Calculations on Li6ScZr2N5 (Cm) with r2SCANh yield a computed band-gap energy of 1.5 eV.
Calculations on orthorhombic LaYO3 (No. 62) with DD-r2SCANH with spin-orbit coupling yield a computed band-gap energy of 7.3 eV.
With r2SCAN+rVV10, we obtain for Ca1 Hg1 O2 (No. 166) a computed band-gap energy of 2.8 eV.
With HSE06+D3, we obtain for P2 Se3 (No. 14) a computed band-gap energy of 2.2 eV.